{"compound": "K2CrO4 (potassium chromate)", "space_group": "Cmcm, no. 63", "method": "PBEsol", "remark": "doubtful", "CBM effective mass [m₀]": 5.32}